With r2SCAN+D4, we obtain for FrLi3Al8Sb4Te8 (I-4m2, #119) a volume of 30.8 Å³ per atom.
With r²SCAN, we obtain for RbHf5N6 (P-6m2, #187) a volume of 13.0 Å³ per atom.
Calculations on K3TaNb2O9 (P-3) with HSE06 yield a volume of 15.3 Å³ per atom.
Calculations on Y2Pd (Pnma, #62) with r²SCAN yield a volume of 25.5 Å³ per atom.
Calculations on LuHf2N2 (R-3m, #166) with r²SCAN yield a volume of 14.6 Å³ per atom.
With r²SCAN, we obtain for BaCaSc6Au8Ge8 (P3, #143) a volume of 20.2 Å³ per atom.
Calculations on CsLa5Ge2Te4 (P21/m) with r²SCAN yield a volume of 36.3 Å³ per atom.
Calculations on Ti14Nb5O4N17 (P-1) with r²SCAN yield a volume of 10.2 Å³ per atom.